First-principles data

With DD-PBE0 on HSE06 geometries, we obtain for an aluminum–tin defect pair (Al_C–Sn_C) in cubic C (carbon) (space group Fd-3m) (charge 0, spin 1/2, about Cs symmetry, nucleus: C with 4 C at 1.48 to 1.59 Å, 2.3 Å from the atom with the most spin, mean of 2 alike) an isotropic ¹³C hyperfine coupling a of 33.0 MHz, an axial ¹³C hyperfine coupling b (A∥ = a + 2b) of 1.86 MHz and a net spin on the atom (in its Voronoi cell) of 0.020 electrons. Calculations on a magnesium–magnesium defect pair (Mg_Si–Mg_Si) in 4H-carborundum (4H polytype, charge 0, spin 2, on the hexagonal site of Si and the quasi-cubic site of Si, about C1 symmetry, nucleus: C with 2 Si at 1.81 to 1.82 Å and 2 Mg at 2.06 to 2.09 Å, with the most spin) with PBEsol on HSE06 geometries (remark: a state with opposed spins is lower; the ground state is unsure) yield an isotropic ¹³C hyperfine coupling a of 9.10 MHz, an axial ¹³C hyperfine coupling b (A∥ = a + 2b) of 8.77 MHz and a net spin on the atom (in its Voronoi cell) of 0.578 electrons.